First-principles data

Task: estimate the r²SCAN result for rhombohedral Zn2HfSnO6 (space group R3, #146) ((2,2) superlattice).
Answer: effective mass of electrons 0.31 m_e

Q: What does GLLB-SC give for Mg2Zn2SSe3 (space group Cm)?
A: The effective mass of electrons is 0.17 m_e.

Q: What does r²SCAN give for MgAsP (space group C222) (2 + 2 superlattice)?
A: The effective mass of electrons is 0.19 m_e.

Task: estimate the HSE06+D3 result for trigonal HfTiS4 (space group P-3m1, #164) ((4,4) superlattice).
Answer: effective mass of electrons 0.93 m_e